| Formula | System | Method | Remark | Result |
|---|---|---|---|---|
| amorphous Ga-Zn-O with Ga:Zn = 5:1 | Ga atom (bonded to 4 O at 1.81 to 2.02 Å), defect-free, melt-quenched sample 8 | HSE06 on r²SCAN geometries | such values missed their lab check; a learned potential made the glass | NQCC C_Q for Ga-71 40.1 MHz |
| amorphous In-Ga-O with In:Ga = 1:5 | Ga atom (bonded to 5 O at 1.85 to 2.00 Å), defect-free, melt-quenched sample 8 | HSE06 on r²SCAN geometries | such values missed their lab check; a learned potential made the glass | NQCC C_Q for Ga-71 12.6 MHz |
| amorphous In-Ga-O with In:Ga = 1:2 | Ga atom (bonded to 4 O and 1 H; to 5 O without the defect; 1.87 Å from the defect) at an O vacancy holding one H (charge +1; as H on metal; the missing O was bonded to 1 In and 3 Ga; nearest metals Ga at 1.9 Å, Ga at 1.9 Å, Ga at 2.2 Å, In at 2.3 Å and Ga at 3.4 Å) | LAK on r²SCAN geometries | such values missed their lab check; a learned potential made the glass | NQCC C_Q for Ga-71 -17.0 MHz |
| amorphous In-Ga-Zn-O (In:Ga:Zn = 1:2:1) | Ga atom (bonded to 4 O at 1.83 to 1.90 Å), defect-free, melt-quenched sample 6 | r²SCAN | such values missed their lab check; a learned potential made the glass | NQCC C_Q for Ga-71 14.5 MHz; electric-field-gradient (EFG) asymmetry η 0.87 |
| amorphous In-Ga-Zn-O (In:Ga:Zn = 2:3:1) | Ga atom (bonded to 5 O at 1.85 to 2.12 Å), defect-free, melt-quenched sample 8 | HSE06 on r²SCAN geometries | such values missed their lab check; a learned potential made the glass | NQCC C_Q for Ga-71 -15.4 MHz |
| amorphous Ga-Zn-O with Ga:Zn = 2:1 | Ga atom (bonded to 4 O at 1.83 to 1.87 Å) (the 3rd highest in coupling of 3 such), defect-free, melt-quenched sample 6 | r²SCAN | such values missed their lab check; a learned potential made the glass | NQCC C_Q for Ga-71 -11.7 MHz; electric-field-gradient (EFG) asymmetry η 0.64 |
| non-crystalline Ga2O3 | Ga atom (bonded to 4 O; 2.50 Å from the defect) at an O vacancy (charge +2; the missing O was bonded to 3 Ga; nearest metals Ga at 1.8 Å, Ga at 2.5 Å, Ga at 2.5 Å, Ga at 2.5 Å and Ga at 3.1 Å) | HSE06 on r²SCAN geometries | such values missed their lab check; a learned potential made the glass; includes a lasting rearrangement of the glass | NQCC C_Q for Ga-71 -13.8 MHz |
| amorphous Ga-Zn-O with Ga:Zn = 1:1 | Ga atom (bonded to 5 O; 3.16 Å from the defect) at interstitial H (charge -1; as H on metal; nearest metals Zn at 1.6 Å, Zn at 1.7 Å, Ga at 3.2 Å, Ga at 3.2 Å and Ga at 3.5 Å) | r²SCAN | such values missed their lab check; a learned potential made the glass; usually not the lowest form at this charge; includes a lasting rearrangement of the glass | NQCC C_Q for Ga-71 20.9 MHz; electric-field-gradient (EFG) asymmetry η 0.66 |
| InGaZnO4 (amorphous, quench rate = 3 K/ps) | Ga atom (bonded to 4 O; 3.60 Å from the defect) at an O vacancy with one H 2.9 Å away (charge -1; as H on metal; the missing O was bonded to 3 In; the metals nearest to the vacant site are In at 1.9 Å, In at 1.9 Å, In at 2.0 Å, Zn at 2.9 Å and Ga at 3.5 Å) | r²SCAN | such values missed their lab check; a learned potential made the glass; metals trap two of the electrons, and in HSE06 such forms are almost never as stable as charge +1; includes a lasting rearrangement of the glass | NQCC C_Q for Ga-71 15.8 MHz; electric-field-gradient (EFG) asymmetry η 0.59 |
| amorphous In-Ga-Zn-O (In:Ga:Zn = 1:3:2) | Ga atom (bonded to 5 O; to 4 O without the defect; 3.54 Å from the defect) at interstitial H (charge -1; as H on metal; nearest metals Ga at 1.6 Å, Zn at 2.3 Å, Zn at 2.4 Å, Ga at 2.7 Å and Zn at 3.1 Å) | HSE06 on r²SCAN geometries | such values missed their lab check; a learned potential made the glass; usually not the lowest form at this charge | NQCC C_Q for Ga-71 -13.0 MHz |
| amorphous In-Ga-Zn oxide (In:Ga:Zn = 2:1:3) | Ga atom (bonded to 4 O; 3.81 Å from the defect) at interstitial H (charge -1; as a hydroxyl; nearest metals Zn at 2.5 Å, Zn at 2.6 Å, In at 2.8 Å, Ga at 3.0 Å and In at 3.2 Å) | HSE06 on r²SCAN geometries | such values missed their lab check; a learned potential made the glass; it may ionize in a larger cell; metals trap two of the electrons, and in HSE06 such forms are almost never as stable as charge +1; includes a lasting rearrangement of the glass | NQCC C_Q for Ga-71 16.9 MHz |
| amorphous In-Ga-Zn oxide (In:Ga:Zn = 1:4:1) | Ga atom (bonded to 4 O; 4.00 Å from the defect) at an O vacancy holding one H (charge +1; as H on metal; the missing O was bonded to 1 In, 1 Ga and 2 Zn; nearest metals Zn at 1.9 Å, Zn at 1.9 Å, In at 2.2 Å, Ga at 2.5 Å and Ga at 3.6 Å) | r²SCAN | such values missed their lab check; a learned potential made the glass | NQCC C_Q for Ga-71 7.8 MHz; electric-field-gradient (EFG) asymmetry η 0.51 |